According to HSE, Ti substituting for W in WAl12 [Im-3] (1 in 4) has a D(E) averaged from about 0.4 eV below to about 0.4 eV above EF of 0.343 states/eV per atom. According to MS1, Cd on the Tl site in Li3Tl [No. 225] (on 1 of 8 sublattice sites) has a D(E) averaged from about 0.4 eV below to about 0.4 eV above EF of 0.374 states/eV per atom. At the r²SCAN+SOC level, TiS [P63/mmc] shows a D(E) averaged from about 0.4 eV below to about 0.4 eV above EF of 0.609 states/eV per atom. At the r²SCAN level, Sb on the Sn site in Ba2Ga5SnSr3 [No. 187] (on 1 of 4 sublattice sites) (remark: doubtful) shows a D(E) averaged from about 0.4 eV below to about 0.4 eV above EF of 0.266 states/eV per atom. At the SCAN+rVV10 level, Ni substituting for Pt in A15 Mo3Pt [Pm-3n] (1 in 8) shows a D(E) averaged from about 0.4 eV below to about 0.4 eV above EF of 0.986 states/eV per atom. At the r²SCAN+SOC level, Sb substituting for Sn (site 5 of 7) in Sn7Ge6Si3 [P3m1] (1 in 21) shows a D(E) averaged from about 0.4 eV below to about 0.4 eV above EF of 0.180 states/eV per atom. At the GGA-PBEsol level, AlCoIrMg [No. 216] shows a D(E) averaged from about 0.4 eV below to about 0.4 eV above EF of 0.796 states/eV per atom. According to r²SCAN+rVV10, a neutral B-on-Co antisite in MgScCo4B4 [P4/mmm] (40-atom cell) has a D(E) averaged from about 0.4 eV below to about 0.4 eV above EF of 0.433 states/eV per atom. At the rev-vdW-DF2 level, a neutral Pt-on-Ta antisite defect in FePtTa4 [No. 124] (periodic cell with 24 atoms) shows a D(E) averaged from about 0.4 eV below to about 0.4 eV above EF of 0.889 states/eV per atom. At the r²SCAN level, a neutral Cu-on-Au antisite in AuCu3Sn4 [P-3m1] (48-atom cell) shows a D(E) averaged from about 0.4 eV below to about 0.4 eV above EF of 0.324 states/eV per atom. According to r²SCAN, Ge substituting for Si (next to 6 Cu and 3 Mg) in MgCuSi [P31m] (1 in 9) has a D(E) averaged from about 0.4 eV below to about 0.4 eV above EF of 0.375 states/eV per atom. According to optB86b-vdW, Cr substituting for Mo in MoP2 [Cmc21] (1 in 12) has a D(E) averaged from about 0.4 eV below to about 0.4 eV above EF of 0.199 states/eV per atom. At the HSE level, a neutral Sc-on-Y antisite defect (site 2 of 4) in Sc3Y5 [No. 99] (periodic cell with 32 atoms) shows a D(E) averaged from about 0.4 eV below to about 0.4 eV above EF of 1.470 states/eV per atom. According to HSE, a neutral Al-on-Y antisite defect (6-fold site) in Al2Y3 [No. 127] (periodic cell with 30 atoms) has a D(E) averaged from about 0.4 eV below to about 0.4 eV above EF of 0.764 states/eV per atom. According to GGA-PBEsol, Pb on the In site (10-fold site) in BaIn2La3 [No. 26] (on 1 of 8 sublattice sites) has a D(E) averaged from about 0.4 eV below to about 0.4 eV above EF of 1.097 states/eV per atom. According to r²SCAN, Y2FeAl4Ge2 [I4/mmm] has a D(E) averaged from about 0.4 eV below to about 0.4 eV above EF of 0.377 states/eV per atom. At the WC level, Fe on the Pb site (site 2 of 2) in NiO6Pb2Pt [No. 146] (on 1 of 6 sublattice sites) (remark: not the ground state) shows a D(E) averaged from about 0.4 eV below to about 0.4 eV above EF of 0.376 states/eV per atom, an electron spin polarization in an energy window around EF of -25.26 %, a M_tot per cell of 10.15 μ_B and a highest spin magnetic moment among all atomic sites of 3.900 μ_B. At the HSEsol level, PdZn7 [No. 225] shows a D(E) averaged from about 0.4 eV below to about 0.4 eV above EF of 0.195 states/eV per atom. At the r²SCAN level, As substituting for Ge in Ni5Al2Ge [C2/m] (1 in 4) shows a D(E) averaged from about 0.4 eV below to about 0.4 eV above EF of 0.543 states/eV per atom. According to DFT-LDA, a neutral As-on-In antisite defect (site 2 of 6) in AlAs2In3N2 [No. 6] (periodic cell with 32 atoms) has a D(E) averaged from about 0.4 eV below to about 0.4 eV above EF of 0.110 states/eV per atom. At the HSE level, Hf on the Ti site in InIr2Ti [No. 139] (20% Hf doping) shows a D(E) averaged from about 0.4 eV below to about 0.4 eV above EF of 0.215 states/eV per atom. At the optB88-vdW level, W on the Sc site in InNSc2Y [No. 10] (on 1 of 12 sublattice sites) shows a D(E) averaged from about 0.4 eV below to about 0.4 eV above EF of 0.514 states/eV per atom. At the BEEF-vdW level, In on the Ge site (next to 2 Ir and 2 Ni) in Ge4IrLa2Ni3 [No. 35] (on 1 of 12 sublattice sites) shows a D(E) averaged from about 0.4 eV below to about 0.4 eV above EF of 0.698 states/eV per atom. According to DFT-LDA, Pb on the As site (next to 3 Hf and 3 Ta) in As2C2HfTa3 [No. 156] (on 1 of 8 sublattice sites) has a D(E) averaged from about 0.4 eV below to about 0.4 eV above EF of 0.269 states/eV per atom. According to GGA-PBEsol, Hf3MnSn2Zr3 [No. 189] has a D(E) averaged from about 0.4 eV below to about 0.4 eV above EF of 0.986 states/eV per atom, a Voigt–Reuss–Hill shear modulus of 41.14 GPa, a polycrystalline Young's modulus (Hill) of 110.7 GPa, a C11 of 165.2 GPa, a C12 of 93.49 GPa and a C13 of 106.6 GPa. At the rVV10 level, Ta substituting for Hf in Be17Hf2 [R-3m] (1 in 4) shows a D(E) averaged from about 0.4 eV below to about 0.4 eV above EF of 0.158 states/eV per atom. At the OFR2 level, Fe on the Pt site in NiAs-type PtSn [No. 194] (on 1 of 16 sublattice sites) shows a D(E) averaged from about 0.4 eV below to about 0.4 eV above EF of 0.381 states/eV per atom, an electron spin polarization in an energy window around EF of -4.41 % and a highest spin magnetic moment among all atomic sites of 2.353 μ_B. According to HSE, Ir on the Co site (site 2 of 3) in Al5Co3Ni4Ti2 [No. 99] (16.7% Ir doping) has a D(E) averaged from about 0.4 eV below to about 0.4 eV above EF of 0.384 states/eV per atom. At the r²SCAN level, AuTiZn2 [No. 123] shows a D(E) averaged from about 0.4 eV below to about 0.4 eV above EF of 0.794 states/eV per atom. At the GGA-PBEsol level, neutral interstitial C in C2NbTa [No. 187] (periodic cell with 32 atoms) shows a D(E) averaged from about 0.4 eV below to about 0.4 eV above EF of 0.353 states/eV per atom. At the DFT-LDA level, a neutral W-on-Se antisite defect (next to 2 Mo and 1 V) in Mo2Se8VW [No. 25] (periodic cell with 24 atoms) shows a D(E) averaged from about 0.4 eV below to about 0.4 eV above EF of 0.104 states/eV per atom. At the MS0 level, Ti on the In site in CuAl2-type AgIn2 (on 1 of 16 sublattice sites) shows a D(E) averaged from about 0.4 eV below to about 0.4 eV above EF of 0.414 states/eV per atom, an electron spin polarization in an energy window around EF of 6.58 %, a M_tot per cell of 1.755 μ_B and a highest spin magnetic moment among all atomic sites of 1.344 μ_B.